Computed values

non-crystalline InGaZnO4 formed by cooling at 3 kelvin per picosecond, Zn atom (bonded to 4 O; 2.84 Å from the defect) at an O vacancy holding two H (charge 0; as two H on metals; the missing O was bonded to 1 In, 1 Ga and 1 Zn; nearest metals Zn at 2.1 Å, In at 2.1 Å, Zn at 2.7 Å, Ga at 3.0 Å and Ga at 3.1 Å) by HSE06 on r2SCAN geometries (remark: such values missed their lab check; a learned potential made the glass) -> ⁶⁷Zn quadrupole coupling C_Q (eQV_zz/h) 22.1 MHz